formula	system	method	remark	result
α-cristobalite SiO2(101) with 4.9 Cl per nm²	surface Cl atom (bonded to Si; 0.4 Å below the surface's top heavy atom; one of 4 alike)	HSE06 ΔSCF on r2SCAN+rVV10 geometries	its lab check passed, but had no case like this	core-level Cl 2p3/2 binding energy (from the vacuum level, calibrated to one measured line) 205.95 eV
bare Ta(110) surface	Cl atom (bonded to 3 Ta of the surface; Cl-surface Ta 2.52 to 2.63 Å; one of 2 alike) of reacted AlCl3 (split into Al (on Ta) and 3 × Cl (on Ta)), coverage 0.81 per nm²	PBEsol ΔSCF on r2SCAN+rVV10 geometries	its lab check passed, but had no case like this; other products may be lower	core-level Cl 2p3/2 binding energy (from the Fermi level, calibrated to one measured line) 199.58 eV
gaseous gallium monochloride (GaCl)	Cl atom (bonded to Ga), isolated molecule	PBEsol ΔSCF on r2SCAN+rVV10 geometries	its lab check passed, but lacked some of these elements	core-level Cl 2p3/2 binding energy (from the vacuum level, calibrated to one measured line) 205.03 eV; core-level Cl 2p3/2 binding-energy shift (relative to Cl bonded to H in gaseous HCl) -2.36 eV
bare Mo(110) surface	Cl atom (in ClMoO2; bonded to Mo) of reacted MoO2Cl2 (split into ClMo (on Mo), 2 × O (on Mo) and Cl (on Mo)), coverage 0.89 per nm²	PBEsol ΔSCF on r2SCAN+rVV10 geometries	its lab check passed, but had no case like this; other products may be lower; a charge-transfer final state, so the main line may lie higher	core-level Cl 2p3/2 binding energy (from the Fermi level, calibrated to one measured line) 197.84 eV
bare (001) surface of C54-TiSi2	Cl atom (in AlCl3; bonded to Al, and to Ti of the surface; one of 3 alike) of reacted AlCl3 (inserted into a surface bond), coverage 0.64 per nm²	PBEsol ΔSCF on r2SCAN+rVV10 geometries	its lab check passed, but had no case like this; the thin slab distorts; the surface is metastable, as it has a lower form; other products may be lower	core-level Cl 2p3/2 binding energy (from the Fermi level, calibrated to one measured line) 199.35 eV
OH-terminated amorphous HfO2 (6.7 OH nm⁻²)	Cl atom (bonded to Hf of the surface) of reacted SiCl4 (split into Cl3Si (on O) and Cl (on Hf)), coverage 0.84 per nm²	r2SCAN ΔSCF on r2SCAN+rVV10 geometries	its lab check passed, but had no case like this; one small patch, and a learned potential made the glass; other products may be lower	core-level Cl 2p3/2 binding energy (from the vacuum level of the adsorbate-free surface, calibrated to one measured line) 202.20 eV
clean hexagonal La2O3(0001)	Cl atom (in Cl3Hf; bonded to Hf, and to 2 La of the surface) of the adsorbed product of the step HfCl4 → HfCl3* + Cl*, coverage 0.83 per nm²	HSE06 ΔSCF on r2SCAN+rVV10 geometries	its lab check passed, but had no case like this; the product may have lower forms; a little less sure, as it converged slowly	core-level Cl 2p3/2 binding energy (from the vacuum level of the adsorbate-free surface, calibrated to one measured line) 203.29 eV
bare Rh(111) surface	Cl atom (bonded to 3 Rh of the surface; one of 2 alike) of reacted Si2Cl6 (split into 2 × Cl2Si (on Rh) and 2 × Cl (on Rh)), coverage 1.01 per nm²	RPBE ΔSCF on r2SCAN+rVV10 geometries	its lab check passed, but had no case like this; other products may be lower	core-level Cl 2p3/2 binding energy (from the Fermi level, calibrated to one measured line) 198.55 eV
OH-terminated amorphous InGaZnO4 (6.9 OH nm⁻²)	Cl atom (in Cl2Ga; bonded to Ga; one of 2 alike) of reacted GaCl3 (split into Cl2Ga (on O) and Cl (on Zn)), coverage 0.86 per nm²	r2SCAN ΔSCF on r2SCAN+rVV10 geometries	its lab check passed, but had no case like this; one small patch, and a learned potential made the glass; the surface is metastable, as it has a lower form; other products may be lower	core-level Cl 2p3/2 binding energy (from the vacuum level of the adsorbate-free surface, calibrated to one measured line) 204.10 eV
Si(100)-2×1 surface saturated with H–Si–Si–NH2 dimers, all oriented the same way within a row	Cl atom (no bond to the surface; accepting 2 H bonds from N) of reacted HCl (split into Cl (with no bond to the surface) and H (on N)), coverage 0.85 per nm²	PBEsol ΔSCF on r2SCAN+rVV10 geometries	other products may be lower	core-level Cl 2p3/2 binding energy (from the vacuum level of the adsorbate-free surface, calibrated to one measured line) 201.30 eV
hydroxylated α-Al2O3(1-102) (4.1 terminal OH/nm², 4.1 bridging OH/nm²)	Cl atom (in Cl3Hf; bonded to Hf) of the adsorbed product of the step O-H* + HfCl4 → O-HfCl3* + HCl, coverage 0.82 per nm²	r2SCAN ΔSCF on r2SCAN+rVV10 geometries	its lab check passed, but had no case like this; the product may have lower forms	core-level Cl 2p3/2 binding energy (from the vacuum level of the adsorbate-free surface, calibrated to one measured line) 203.77 eV
β-Si3N4 (0001) with surface densities of 6.0 nm⁻² for NH2 and 6.0 nm⁻² for NH	Cl atom (in Cl2Si; bonded to Si; one of 2 alike) of reacted SiCl2 (turned into Cl2H2NSi (with NH2 from the slab, on Si)), coverage 0.67 per nm²	PBEsol ΔSCF on r2SCAN+rVV10 geometries	its lab check passed, but had no case like this; other products may be lower	core-level Cl 2p3/2 binding energy (from the vacuum level of the adsorbate-free surface, calibrated to one measured line) 203.43 eV
bare Ir(111) surface	Cl atom (bonded to 3 Ir of the surface) of the adsorbed product of the step HfCl4 → HfCl3* + Cl*, coverage 0.98 per nm²	r2SCAN ΔSCF on r2SCAN+rVV10 geometries	its lab check passed, but had no case like this; the product may have lower forms	core-level Cl 2p3/2 binding energy (from the Fermi level, calibrated to one measured line) 198.74 eV
bare TiN(100) surface	Cl atom (bonded to Mo, and to Ti of the surface; one of 2 alike) of intact adsorbed MoO2Cl2, coverage 0.86 per nm²	r2SCAN ΔSCF on r2SCAN+rVV10 geometries	its lab check passed, but had no case like this	core-level Cl 2p3/2 binding energy (from the Fermi level, calibrated to one measured line) 198.96 eV
bare Ru(0001) surface	Cl atom (in Cl3Si; bonded to Si) of reacted SiCl4 (split into Cl3Si (on Ru) and Cl (on Ru)), coverage 0.99 per nm²	RPBE ΔSCF on r2SCAN+rVV10 geometries	its lab check passed, but had no case like this; other products may be lower	core-level Cl 2p3/2 binding energy (from the Fermi level, calibrated to one measured line) 199.08 eV
pristine β-Ga2O3(010)	Cl atom (bonded to 2 Ga of the surface) of the adsorbed product of the step MoO2Cl2 → MoO2Cl* + Cl*, coverage 0.73 per nm²	PBEsol ΔSCF on r2SCAN+rVV10 geometries	its lab check passed, but had no case like this; the surface is metastable, as it has a lower form; the product may have lower forms	core-level Cl 2p3/2 binding energy (from the vacuum level of the adsorbate-free surface, calibrated to one measured line) 205.41 eV